Ge(001)-(2×1):Cl, reaction SiH2Cl2(g) + Cl* → H* + SiHCl3(g) (exchange with a surface group; the two bonds swap partners) at a surface Sn atom next to Ge, surface supercell of 2.56 nm² | transition-state theory on r2SCAN+rVV10 (remark: not checked against measurements) | log10 of the rate of crossing the barrier in s⁻¹ (from the gas at 1 Torr, per free site, 300 °C) -8.0 | log10 of the rate of crossing the barrier in s⁻¹ (from the gas at 1 Torr, per free site, 400 °C) -6.7 | log10 of the rate of crossing the barrier in s⁻¹ (from the gas at 1 Torr, per free site, 500 °C) -5.7 | log10 of the rate constant of crossing the barrier in s⁻¹ (from the adsorbed state, 300 °C) 1.4 | log10 of the rate constant of crossing the barrier in s⁻¹ (from the adsorbed state, 400 °C) 2.9 | log10 of the rate constant of crossing the barrier in s⁻¹ (from the adsorbed state, 500 °C) 4.1
β-Si3N4(10-10) with a mixed termination of 4.5 NH2 nm⁻² and 4.5 NH nm⁻², etch step (*N)3Si(NH2) + HCl(g) → (*N)2SiCl(NH2) + *NH (HCl breaking the Si-N back bond), in-plane cell area of 1.32 nm² | transition-state theory on RPBE//r2SCAN+rVV10 (remark: r2SCAN+rVV10 missed its lab check on barriers; a higher saddle may lie on the way; the saddle covers only a later part of the step) | log10 of the rate of crossing the barrier in s⁻¹ (from the gas at 1 Torr, per free site, 600 °C) -5.7
low-quartz SiO2(10-10) with 7.6 vicinal silanols per nm², reaction O-H* + WF6 → O-WF5* + HF (first ligand exchange), surface supercell of 1.31 nm² | transition-state theory on ωB97M-V//r2SCAN+rVV10 (remark: r2SCAN+rVV10 missed its lab check on barriers) | log10 of the rate of crossing the barrier in s⁻¹ (from the gas at 1 Torr, per free site, 100 °C) -3.2 | log10 of the rate of crossing the barrier in s⁻¹ (from the gas at 1 Torr, per free site, 200 °C) -2.4 | log10 of the rate of crossing the barrier in s⁻¹ (from the gas at 1 Torr, per free site, 300 °C) -1.9 | log10 of the rate of crossing the barrier in s⁻¹ (from the gas at 1 Torr, per free site, 400 °C) -1.6 | log10 of the rate constant of crossing the barrier in s⁻¹ (from the adsorbed state, 100 °C) 3.6 | log10 of the rate constant of crossing the barrier in s⁻¹ (from the adsorbed state, 200 °C) 5.1
ZrF4 (β polymorph), (-111) surface, ligand transfer F* + Al(CH3)3 → CH3* + AlF(CH3)2, which hands CH3 to a top Zr atom (originally bonded to 6 F), cell area 1.80 nm² | transition-state theory on rev-vdW-DF2//r2SCAN+rVV10 (remark: r2SCAN+rVV10 missed its lab check on barriers; a higher saddle may lie on the way; a lower path may exist; the products lie above the transition state) | log10 of the rate of crossing the barrier in s⁻¹ (from the gas at 1 Torr, per free site, 150 °C) 2.5 | log10 of the rate of crossing the barrier in s⁻¹ (from the gas at 1 Torr, per free site, 250 °C) 2.0 | log10 of the rate of crossing the barrier in s⁻¹ (from the gas at 1 Torr, per free site, 350 °C) 1.7 | log10 of the rate constant of crossing the barrier in s⁻¹ (from the adsorbed state, 150 °C) 8.6 | log10 of the rate constant of crossing the barrier in s⁻¹ (from the adsorbed state, 250 °C) 9.4 | log10 of the rate constant of crossing the barrier in s⁻¹ (from the adsorbed state, 350 °C) 9.9
hydrogen-terminated germanium (111) with one Ge-H bond per top-layer atom, etch step (*Ge)Ge(OH)3 + H2O(g) → *GeH + Ge(OH)4(g) (H2O breaking the last Ge-Ge back bond; once the site has reacted with 2 H2O), in-plane cell area of 1.25 nm² | transition-state theory on HSE06-D3(BJ)//r2SCAN+rVV10 (remark: r2SCAN+rVV10 missed its lab check on barriers) | log10 of the rate of crossing the barrier in s⁻¹ (from the gas at 1 Torr, per free site, 25 °C) -18.7 | log10 of the rate of crossing the barrier in s⁻¹ (from the gas at 1 Torr, per free site, 250 °C) -9.9 | log10 of the rate of crossing the barrier in s⁻¹ (from the gas at 1 Torr, per free site, 600 °C) -5.2 | log10 of the rate constant of crossing the barrier in s⁻¹ (from the adsorbed state, 25 °C) -15.1 | log10 of the rate constant of crossing the barrier in s⁻¹ (from the adsorbed state, 250 °C) -3.5 | log10 of the rate constant of crossing the barrier in s⁻¹ (from the adsorbed state, 600 °C) 2.6
chlorinated α-Al2O3 (0001) surface with 5.1 terminal Cl and 5.1 bridging OH per nm², reaction O-H* + HfCl4 → O-HfCl3* + HCl (first ligand exchange), simulation cell of area 1.37 nm² | transition-state theory on HSE06-D3(BJ)//r2SCAN+rVV10 (remark: r2SCAN+rVV10 missed its lab check on barriers) | log10 of the rate of crossing the barrier in s⁻¹ (from the gas at 1 Torr, per free site, 100 °C) -18.5 | log10 of the rate of crossing the barrier in s⁻¹ (from the gas at 1 Torr, per free site, 200 °C) -14.6 | log10 of the rate of crossing the barrier in s⁻¹ (from the gas at 1 Torr, per free site, 300 °C) -12.0 | log10 of the rate of crossing the barrier in s⁻¹ (from the gas at 1 Torr, per free site, 400 °C) -10.1 | log10 of the rate constant of crossing the barrier in s⁻¹ (from the adsorbed state, 100 °C) -12.1 | log10 of the rate constant of crossing the barrier in s⁻¹ (from the adsorbed state, 200 °C) -6.9
alpha-AlF3 (01-12) slab with one surplus AlF3 formula unit on the surface, ligand transfer F* + HI → I* + HF, which hands I to the added Al atom (originally bonded to 5 F), cell area 1.92 nm² | transition-state theory on rev-vdW-DF2//r2SCAN+rVV10 (remark: r2SCAN+rVV10 missed its lab check on barriers; the barrier may be largely the molecule's release from another site) | log10 of the rate of crossing the barrier in s⁻¹ (from the gas at 1 Torr, per free site, 150 °C) -6.8 | log10 of the rate of crossing the barrier in s⁻¹ (from the gas at 1 Torr, per free site, 250 °C) -5.1 | log10 of the rate of crossing the barrier in s⁻¹ (from the gas at 1 Torr, per free site, 350 °C) -3.9 | log10 of the rate constant of crossing the barrier in s⁻¹ (from the adsorbed state, 150 °C) -4.2 | log10 of the rate constant of crossing the barrier in s⁻¹ (from the adsorbed state, 250 °C) -1.0 | log10 of the rate constant of crossing the barrier in s⁻¹ (from the adsorbed state, 350 °C) 1.1